DFT results

compound & space group & case & method & remark & result \\
\hline
rutile tin(IV) oxide & P42/mnm, #136 & substitutional Zn impurity at the Sn site neighboring a substitutional Sb impurity at the Sn site (Zn_Sn–Sb_Sn), in its lowest form at each charge & DD-r²SCAN & not checked against measurements & relaxation volume (charge 0) -1.1 Å³ \\
Al1 Zr3 & Pm-3m, #221 & vacant Al site neighboring the C interstitial (Vac_Al–C_i) & r²SCAN & probably only metastable against splitting into two defects & relaxation volume (216-site supercell) 5.5 Å³; distance from the defect atom to the nearest Al atom 2.11 Å; distance from the C defect atom to the center of the vacant site 2.26 Å; Bader charge of the C defect atom -2.28 e \\
TaC & Fm-3m & He trapped at a vacancy of C, He next to 3 Ta and 3 C & r²SCAN & rough, from a coarse k-mesh & relaxation volume 3.3 Å³ \\
4H-carborundum & P63mc, #186 & substitutional Ti impurity at the Si site neighboring a substitutional Be impurity at the Si site (Ti_Si–Be_Si), in its lowest form at each charge & DD-r²SCAN & not checked against measurements & relaxation volume (charge -1, Fermi level at the valence band top) 5.0 Å³; relaxation volume (charge -1, Fermi level at the conduction band bottom) 4.6 Å³; slope of the formation energy with tensile biaxial strain in the (001) plane (charge -1, Fermi level at the valence band top) -152 meV/%; slope of the formation energy with tensile strain under uniaxial stress along [100] (charge -1, Fermi level at the valence band top, minimum over orientations) -70 meV/%; slope of the formation energy with tensile strain under uniaxial stress along [100] (charge -1, Fermi level at the valence band top, maximum over orientations) -51 meV/% \\
wurtzite GaN & P63mc & Cd on Ga's site next to Mg on Ga's site, in its lowest form at each charge & r²SCAN & not checked against measurements & relaxation volume (charge -1, Fermi level at the valence band top) 11.2 Å³; relaxation volume (charge -1, Fermi level at the conduction band bottom) 5.5 Å³; slope of the formation energy with tensile biaxial strain in the (001) plane (charge -1, Fermi level at the valence band top) -222 meV/%; slope of the formation energy with tensile strain under uniaxial stress along [100] (charge -1, Fermi level at the valence band top) -75 meV/% \\
monoclinic zirconium oxide & P21/c, #14 & substitutional Ta impurity at the Zr site neighboring a substitutional Al impurity at the Zr site (Ta_Zr–Al_Zr), in its lowest form at each charge & r²SCAN & not checked against measurements & relaxation volume (charge 0) -8.4 Å³; slope of the formation energy with tensile biaxial strain in the (001) plane (charge 0) 265 meV/%; slope of the formation energy with tensile strain under uniaxial stress along [100] (charge 0) 49 meV/% \\
bixbyite yttrium(III) oxide & - & vacant Y site neighboring a substitutional Be impurity at the Y site (Vac_Y–Be_Y), in the lowest form on its migration path & r²SCAN & the pair may not be bound; a rival form or path lies close; an unsure charge correction; not checked against measurements & relaxation volume (charge -4, Fermi level at the valence band top) 9.2 Å³; relaxation volume (charge -4, Fermi level at the conduction band bottom) -8.2 Å³ \\
monoclinic hafnium dioxide & P21/c, #14 & vacant O site neighboring a substitutional Sr impurity at the Hf site (Vac_O–Sr_Hf), in its lowest form at each charge & r²SCAN & not checked against measurements & relaxation volume (charge -2, Fermi level at the valence band top) 10.9 Å³; relaxation volume (charge -2, Fermi level at the conduction band bottom) 9.1 Å³; slope of the formation energy with tensile biaxial strain in the (001) plane (charge -2, Fermi level at the valence band top) -252 meV/%; slope of the formation energy with tensile strain under uniaxial stress along [100] (charge -2, Fermi level at the valence band top) -124 meV/% \\